First-principles data

crystal; symmetry; system; method; result
KY6O6; I4/mmm; -; r2SCAN+rVV10, for its lowest face; "surface energy 0.39 J/m²; work function 1.52 eV"
Co4La3Si4Cl; #119; -; r2SCAN meta-GGA; "density 5.80 g/cm³; energy above competing phases -4 meV/atom; cohesive energy 5.12 eV/atom; states at Fermi level 0.44 per eV per atom"
Mg4ZnO5; Cmcm; -; HSE06 hybrid DFT; calculated least direct gap 4.67 eV
phenakite-type dilithium molybdate; -; neutral O vacancy, oxygen-rich environment; r2SCAN meta-GGA; defect formation energy 5.3 eV